formula & system & method & remark & result \\
\hline
O vacancy near the interface of orthorhombic HfO$_{2}$(100) on amorphous SiO$_{2}$ & o-HfO$_{2}$, d = 0.4 Å from interface 2, 2 Hf neighbours & DFT-HSE06 & one site in one model; this method missed its lab check & effective correlation energy U (charge +1) -0.12 eV; effective correlation energy U (charge 0) 0.84 eV; effective correlation energy U (charge -1) -0.25 eV \\
an O vacancy near the interface of amorphous ZrO2 on amorphous SiO2 & 0.3 Å into the amorphous SiO2 from interface 2, at a site bonded to 1 Si + 2 Zr & DFT-HSE06 & one site in one model; includes a wider rearrangement of the stack; this method missed its lab check & effective correlation energy U (charge +1) -2.16 eV \\
interstitial-type O defect near the boundary of non-crystalline ZrO$_{2}$ on non-crystalline Al$_{2}$O$_{3}$ & 5.3 Å from interface 1 in a-ZrO$_{2}$, bonded to 3 Zr for q = +2 and to 3 Zr for q = -2 & DFT-HSE06 & one site in one model; its depth differs with its charge; this method missed its lab check & effective correlation energy U (charge 0) 2.19 eV \\
substitutional iron (Fe_In) near the interface in an amorphous HfO$_{2}$-on-In$_{3}$GaZn$_{2}$O$_{8}$ stack, both layers amorphous & 6-coordinated site (all O) in amorphous In$_{3}$GaZn$_{2}$O$_{8}$, 0.7 Å away from interface 2 & DFT-HSE06 & one site in one model; includes a wider rearrangement of the stack & effective correlation energy U (charge 0) 1.59 eV \\
interstitial H near the interface of amorphous Al2O3 on ZnO(11-20) & 5.5 Å into ZnO from interface 1, bonded to 1 O in charge state +1 and to 3 Zn in charge state -1 & DFT-r2SCAN & one site in one model; the same calculation in HSE06 missed its lab check & effective correlation energy U (charge 0) -1.83 eV \\
near-interface O_i at the GaN(0001)/Al$_{2}$O$_{3}$ interface & 3.8 Angstrom into the amorphous Al$_{2}$O$_{3}$ layer from interface 1, the Ga-face (0001) GaN/Al$_{2}$O$_{3}$ interface, 0 state bonded to 2 Al + 1 O, -2 state bonded to 3 Al & DFT-r2SCAN & one site in one model; the same calculation in HSE06 missed its lab check & effective correlation energy U (charge -1) -0.12 eV \\
V_Si near the interface of HfO$_{2}$/SiO$_{2}$ on Si(110) & on the Si side, 6.5 Å from interface 1 (SiO$_{2}$ on the top (110) face of Si), site with 4 Si nearest neighbors & DFT-r2SCAN & one site in one model; a nearby site is lower; a lower state of another sort isn't counted; a broken-symmetry spin state; the same calculation in HSE06 missed its lab check & effective correlation energy U (charge +1) 0.35 eV; effective correlation energy U (charge 0) 0.53 eV; effective correlation energy U (charge -1) 0.16 eV \\